Calculated properties

Within r2SCAN+rVV10 with HSE06 band edges, a Re_Mo center in W₂MoSe₆ (space group P6̄m2) is found to have an emission bandwidth at room temperature for hole capture by a center of charge 0 of 0.25 eV.
Within hybrid DFT (HSE06), a Ta_Y center in yttrium aluminum garnet (Y₃Al₅O₁₂) is found to have an emission bandwidth at room temperature for hole capture by a center of charge +1 of 0.68 eV.